| Crystal | System | Theory | Remark | E<sub>f</sub> (q = 0) [eV] | E<sub>f</sub> (q = -1) [eV] | E<sub>f</sub> (q = -2) [eV] |
|---|---|---|---|---|---|---|
| interstitial O<sub>2</sub> in a-InGaZnO<sub>4</sub> | at a site beside a void where it rests at charge 0 as a triplet O2 molecule, with O bonded to no metal, and O bonded to Zn at 2.46 Å, Fermi level at the conduction band minimum, against O2 gas | HSE06 | a learned potential made the glass; not checked against measurements, and a related check on crystals missed; without dispersion; one site in one model | 1.30 | 0.04 | -0.24 |